Simulation summary

ordered PtS1.5Se0.5, neutral antisite sulfur on the selenium sublattice in a sheet, 36-atom supercell / optPBE-vdW (remark: doubtful) / ionization potential 6.29 eV
triclinic Li3IrO4 (space group P-1, #2), potassium on the lithium site (site 1 of 2), sublattice concentration 1/18 / r²SCANh / theoretical widest gap in the density of states around EF 1.807 eV / theoretical E_gap (HOMO-LUMO) 1.807 eV / total spin moment per cell 0.000 μ_B / max. atomic spin moment ms 0.993 μ_B